{"formula": "beta-MoGe2", "sg": "I4/mmm", "case": "(110) surface", "xc": "r2SCAN", "E_vac − EF [eV]": 4.19}
{"formula": "AuNiCa2", "sg": "P-1", "case": "(100) surface plane, NM calculation", "xc": "r2SCAN", "E_vac − EF [eV]": 3.24}
{"formula": "Nb7S2", "sg": "I4/mmm", "case": "(001) surface plane", "xc": "r²SCAN+D4", "E_vac − EF [eV]": 4.19}
{"formula": "TlAgO2", "sg": "R-3m", "case": "(11-20) surface", "xc": "r2SCAN", "E_vac − EF [eV]": 5.28}
{"formula": "Cu3Rh4V", "sg": "C2/m", "case": "(100) surface plane", "xc": "r2SCAN", "E_vac − EF [eV]": 4.89}
{"formula": "Hf3Nb2Si3", "sg": "P63/mcm", "case": "(0001) surface", "xc": "r2SCAN", "E_vac − EF [eV]": 3.51}
{"formula": "W5Si6", "sg": "I4/mmm", "case": "(110) surface plane", "xc": "r2SCAN", "E_vac − EF [eV]": 4.46}
{"formula": "GaPt", "sg": "Pnma", "case": "(013) surface plane", "xc": "r2SCAN", "E_vac − EF [eV]": 4.48}
{"formula": "Zr5In7Al5Sn3", "sg": "F222", "case": "(010) surface", "xc": "LDA", "E_vac − EF [eV]": 4.27}
{"formula": "BaAcS2", "sg": "R-3m", "case": "(10-17) surface", "xc": "r2SCAN", "E_vac − EF [eV]": 2.27}
{"formula": "C14 Al2Hf", "case": "(11-20) surface plane", "xc": "PBEsol", "E_vac − EF [eV]": 4.30}
{"formula": "Fe3AlSi2", "sg": "P4/mmm", "case": "(111) surface, no spin", "xc": "r2SCAN", "E_vac − EF [eV]": 4.73}
{"formula": "Ti4AuGa2Al9", "sg": "I4/mmm", "case": "(111) surface", "xc": "r2SCAN", "E_vac − EF [eV]": 4.49}
{"formula": "Mg2V2C", "sg": "P-3m1", "case": "(0001) surface", "xc": "LDA", "E_vac − EF [eV]": 4.24}
{"formula": "IrZrSi", "sg": "Pnma", "case": "(201) surface plane", "xc": "PBEsol", "E_vac − EF [eV]": 4.07}
{"formula": "NiPa", "sg": "Cmcm", "case": "(150) surface plane, NM calculation", "xc": "r2SCAN", "E_vac − EF [eV]": 3.16}
{"formula": "La3GeC", "sg": "Pnma", "case": "(102) surface plane", "xc": "r2SCAN", "E_vac − EF [eV]": 2.86}
{"formula": "Hf2NaNS2", "sg": "P-3m1", "case": "(01-11) surface plane", "xc": "r2SCAN", "E_vac − EF [eV]": 3.09}
{"formula": "Zr2TiC3", "sg": "C2/m", "case": "(10-1) surface", "xc": "r2SCAN", "E_vac − EF [eV]": 4.16}
{"formula": "Nb2PSe2", "sg": "P21/m", "case": "(100) surface plane", "xc": "r2SCAN", "E_vac − EF [eV]": 5.06}
{"formula": "Hf4ZnN2", "sg": "Cmcm", "case": "(023) surface", "xc": "r2SCAN", "E_vac − EF [eV]": 3.52}
{"formula": "Sr2Cu2Ga", "sg": "Immm", "case": "(310) surface", "xc": "r2SCAN", "E_vac − EF [eV]": 3.00}
{"formula": "Y3Ge2", "sg": "R-3", "case": "(10-11) surface", "xc": "PBEsol", "E_vac − EF [eV]": 3.31}
{"formula": "η2-CuAl", "sg": "C2/m", "case": "(11-2) surface", "xc": "r2SCAN", "E_vac − EF [eV]": 4.36}
{"formula": "Pt6NiCoMn8", "sg": "Cmcm", "case": "(110) surface plane", "xc": "r2SCAN", "E_vac − EF [eV]": 4.85}
{"formula": "Ga8Ho3", "sg": "Immm", "case": "(110) surface plane", "xc": "r2SCAN", "E_vac − EF [eV]": 4.03}
{"formula": "GaV3C", "sg": "Cmcm", "case": "(011) surface plane", "xc": "r2SCAN", "E_vac − EF [eV]": 4.21}
{"formula": "Zr4GaP2Se4", "sg": "P2/m", "case": "(001) surface plane", "xc": "r2SCAN", "E_vac − EF [eV]": 4.37}
{"formula": "Ni3B", "sg": "Pnma", "case": "(111) surface, no spin", "xc": "r²SCAN+rVV10", "E_vac − EF [eV]": 4.81}
{"formula": "ZnRuThH2", "sg": "P63/mmc", "case": "(10-10) surface plane", "xc": "PBEsol", "E_vac − EF [eV]": 4.00}
{"formula": "TaSnS2", "sg": "R-3m", "case": "(0001) surface plane", "xc": "PBEsol", "E_vac − EF [eV]": 5.88}
{"formula": "BeSrSi", "sg": "P63/mmc", "case": "(10-12) surface plane", "xc": "r2SCAN", "E_vac − EF [eV]": 3.20}